Task: estimate the MACE-MPA-0 (machine-learned potential) result for rhombohedral BiLa2Te (R-3m, No. 166).
Answer: V/N 35.6 Å3/atom

Task: estimate the DFT-r2SCAN result for InNiSb (F-43m).
Answer: V/N 20.0 Å3/atom

Q: What does PET-OMAD-S (machine-learned potential) give for hexagonal dipotassium disulfide (P-62m, No. 189)?
A: The V/N is 29.6 Å3/atom.

Q: What does vdW-DF-cx give for BaSrGe4Sb4 (P2/m)?
A: The V/N is 29.4 Å3/atom.

Task: estimate the DFT-r2SCAN result for tetragonal Al4InAu3Ca2 (P-4m2, No. 115).
Answer: V/N 20.7 Å3/atom

Task: estimate the DFT-PBEsol result for monoclinic Sn8PtPd5 (P2/m, No. 10).
Answer: V/N 20.8 Å3/atom

Q: What does DFT-PBEsol give for cubic SnTi3 (Pm-3m, No. 221)?
A: The V/N is 17.4 Å3/atom.

Task: estimate the rVV10 result for monoclinic ReMo2S5Te (Cm, No. 8).
Answer: V/N 20.0 Å3/atom